DFT results

Sc4O4Se3 [#38] was studied in a fit to the RPA's screening (on r2SCAN's bands), where its inverse range of the screening equals 1.31 Å⁻¹.